Simulation summary

compound  symmetry  theory  result  observed
Sc7N9  P4/mmm  r2SCAN meta-GGA  mass per unit volume 3.76 g/cc; crystal binding energy relative to isolated atoms 6.28 eV per atom  -
orthorhombic aluminum zirconium nitride AlZr$_{6}$N$_{4}$  Cmcm, no. 63  r2SCAN meta-GGA  mass per unit volume 6.61 g/cc; energy relative to competing phases 51 meV/atom; crystal binding energy relative to isolated atoms 6.68 eV per atom; density of states at the Fermi energy 0.37 per eV per atom  -
CsPmTe2  #166  r²SCAN+rVV10  mass per unit volume 5.43 g/cc; energy relative to competing phases -97 meV/atom  -
orthorhombic nickel tin arsenide Ni$_{3}$SnAs  Pnma, no. 62  r2SCAN meta-GGA  mass per unit volume 8.78 g/cc; energy relative to competing phases 36 meV/atom; crystal binding energy relative to isolated atoms 4.24 eV per atom; density of states at the Fermi energy 0.43 per eV per atom  -
tetragonal intermetallic AuAl  P4/nmm, no. 129  r2SCAN meta-GGA  mass per unit volume 11.09 g/cc; crystal binding energy relative to isolated atoms 3.89 eV per atom; density of states at the Fermi energy 0.26 per eV per atom  AuAl (distorted MnP (B31) type, P21/m): density 11 g/cm³ (X-ray density, Guinier X-ray diffraction)
rhombohedral NaNiAsO$_{4}$  R-3, no. 148  r²SCAN+U  mass per unit volume 3.91 g/cc; energy relative to competing phases -9 meV/atom  -
Bi2CdO4  C2/m  r²SCAN+rVV10  mass per unit volume 8.36 g/cc; energy relative to competing phases 85 meV/atom; crystal binding energy relative to isolated atoms 3.80 eV per atom  -
NbCoGe  F-43m  DFT (PBEsol)  mass per unit volume 8.30 g/cc; energy relative to competing phases -151 meV/atom  -